DFT results

[r2SCAN+D3(BJ)] VW3S4Se4 [Imm2, #44]: ρ = 7.595 g cm⁻³, nearest-neighbor distance averaged over all atoms = 2.418 Å, lattice parameter a = 3.235 Å, lattice constant b = 25.26 Å, c = 5.600 Å, mean V-site bond distance (CN = 6) = 2.426 Å
[DFT (r2SCAN)] Sc4CSeS2 [P-1]: ρ = 4.058 g cm⁻³, nearest-neighbor distance averaged over all atoms = 2.454 Å, lattice parameter a = 7.178 Å, lattice constant b = 7.266 Å, c = 7.325 Å
[DFT (PBEsol)] CmPd3 [Pm-3m, #221], +1.5% [110] uniaxial strain: ρ = 13.68 g cm⁻³, nearest-neighbor distance averaged over all atoms = 2.887 Å, minimum first-shell distance around Pd = 2.887 Å, maximum first-shell bond length around palladium = 2.935 Å, avg. transverse strain εT = -0.478 %
[hybrid DFT (HSE06)] B2PSb [I-42d, #122]: ρ = 5.054 g cm⁻³, nearest-neighbor distance averaged over all atoms = 2.042 Å, lattice parameter a = 4.879 Å, c = 9.625 Å, mean Sb-site bond distance (CN = 4) = 2.253 Å
[DFT (r2SCAN)] BaNbS3 [Pm-3m, #221]: ρ = 4.673 g cm⁻³, nearest-neighbor distance averaged over all atoms = 2.641 Å, lattice parameter a = 4.877 Å, mean Ba-site bond distance (CN = 12) = 3.449 Å
[DFT (r2SCAN)] ordered Ag2Al0.5Ga0.5 [Pmc21, #26]: ρ = 8.772 g cm⁻³, nearest-neighbor distance averaged over all atoms = 2.730 Å, lattice parameter a = 3.176 Å, lattice constant b = 9.240 Å, c = 6.815 Å, mean distance between the Ag site and its first-shell neighbors = 2.890 Å
[DFT (r2SCAN)] Mg2AsN3 [Cmce, #64]: ρ = 4.056 g cm⁻³, nearest-neighbor distance averaged over all atoms = 1.867 Å, lattice parameter a = 5.369 Å, lattice constant b = 10.03 Å, c = 10.07 Å, mean As-site bond distance (CN = 4) = 1.782 Å
[DFT (PBEsol)] SrScFe4Ge4 [C2/m, #12]: ρ = 6.831 g cm⁻³, nearest-neighbor distance averaged over all atoms = 2.448 Å, lattice parameter a = 11.08 Å, lattice constant b = 3.903 Å, c = 7.737 Å, conventional-cell β = 110.0 deg